DFT results

According to transition-state theory on HSE06-D3(BJ)//r2SCAN+rVV10, the reaction PCl3(g) → PCl2* + Cl* (dissociative adsorption) at neighbouring atoms of two dimers in one row (bare Si and bare Si) on Si(001)-(2×1) with all other surface sites capped by H (2.36 nm² cell) (remark: r2SCAN+rVV10 missed its lab check on barriers) has a common logarithm of the rate constant in s⁻¹ for the adsorbed reactant to cross the barrier at 400 °C of 11.7, a common logarithm of the rate constant in s⁻¹ for the adsorbed reactant to cross the barrier at 600 °C of 11.9, a common logarithm of the rate constant in s⁻¹ for the adsorbed reactant to cross the barrier at 800 °C of 12.0 and a common logarithm of the rate constant in s⁻¹ for the adsorbed reactant to cross the barrier at 1000 °C of 12.1.
According to transition-state theory on RPBE//r2SCAN+rVV10, the reaction F* + H* → HF(g) (recombinative desorption) at neighbouring atoms of two dimers in one row (Ge-F and Ge-H) on otherwise H-covered Ge(001)-2×1 (2.56 nm² cell) (remark: r2SCAN+rVV10 missed its lab check on barriers) has a log10 of the rate constant in s⁻¹ at 300 °C of -1.0, a log10 of the rate constant in s⁻¹ at 400 °C of 1.1 and a log10 of the rate constant in s⁻¹ at 500 °C of 2.7.
According to transition-state theory on HSE06-D3(BJ)//r2SCAN+rVV10, the reaction O-H* + O-SnI3* → (O)2SnI2* + HI (later ligand exchange; following O-H* + SnI4 → O-SnI3* + HI; the grafted Sn is bonded to one O of the surface) on amorphous SiO2 with 4.1 OH per nm² (1.45 nm² cell) (remark: r2SCAN+rVV10 missed its lab check on barriers; one patch of a glass that a learned potential made) has a log₁₀(k/s⁻¹) for barrier crossing at 100 °C of -7.4, a log₁₀(k/s⁻¹) for barrier crossing at 200 °C of -3.2, a log₁₀(k/s⁻¹) for barrier crossing at 300 °C of -0.4 and a log₁₀(k/s⁻¹) for barrier crossing at 400 °C of 1.5.
At the transition-state theory on r2SCAN+rVV10 level, the reaction H2S → SH* + H* (dissociative adsorption) on pristine GaAs(110) surface (1.35 nm² cell) (remark: this method missed its lab check on barriers) shows a common logarithm of the rate constant in s⁻¹ for the adsorbed reactant to cross the barrier at 400 °C of 6.1.